In the lab, N4Si3 (P63/m) shows a density of 3.187 g/cm³ (β, theoretical density from lattice) and a = 7.608, c = 2.911 Å (β (hP14)). Calculations on β-N4Si3 with GGA-PBE yield a crystal density of 3.128 g/cm^3, an average nearest-neighbour interatomic distance of 1.745 Å, a unit-cell parameter a of 7.665 Å, a unit-cell parameter c of 2.927 Å and a mean bond length at the Si site for 4-fold coordination of 1.747 Å.

With GGA-PBE, we obtain for rhombohedral Ge2N4Sn (R3m) a crystal density of 6.646 g/cm^3, an average nearest-neighbour interatomic distance of 2.003 Å, a unit-cell parameter a of 6.069 Å, a unit-cell parameter c of 15.04 Å and a mean bond length at the Sn site for 4-fold coordination of 2.100 Å.

With GGA-PBEsol, we obtain for monoclinic GeSi3Sn2 (Cm) a crystal density of 4.383 g/cm^3, an average nearest-neighbour interatomic distance of 2.458 Å, a unit-cell parameter a of 13.67 Å, a b lattice parameter of 4.128 Å, a unit-cell parameter c of 11.70 Å and a β (conventional cell) of 115.2 deg.

Calculations on Sr4HfZr3O12 (P4/m) with GGA-PBEsol yield a crystal density of 6.042 g/cm^3, an average nearest-neighbour interatomic distance of 2.179 Å, a unit-cell parameter a of 5.735 Å, a unit-cell parameter c of 8.311 Å, a mean bond length at the Hf site for 6-fold coordination of 2.068 Å and a mean bond length at the Zr site for 6-fold coordination of 2.085 Å.